Computed values

We ran HSE06 on CoMn2NbO6 (P1) and found that its θD^el is 478.0 K. We ran SevenNet-l3i5 (machine-learned potential) on CaVO2H (P4/mmm) (remark: doubtful: it relaxed to a cell whose proportions differ from the given one's by over 8%) and found that its θD^el is 481.9 K. When Pd3IrGe4 (C2/m) is calculated with PBEsol, the θD^el is 270.4 K. When Zr3CN2 (P63/mmc) is calculated with PET-OMat-S (machine-learned potential), the θD^el is 640.0 K. When K4CdAs2 (R-3m) is calculated with BLYP+D3(BJ), the θD^el is 174.8 K. We ran PBEsol on Sr2CdSb2 (Cmc21) and found that its θD^el is 196.1 K. When Zn4Sn2S3Se3 (Cm) is calculated with PBEsol, the θD^el is 184.5 K and the hole effective mass mh* harmonically averaged over directions is 1.306 mₑ. When Rb2CuCl3 (I4/mmm) is calculated with PBEsol, the θD^el is 157.7 K.